First-principles data

Task: estimate the HSE06@PBE result for an isolated sheet of arsenic(III) sulfide (As₂S₃).
Answer: calculated band gap 2.78 eV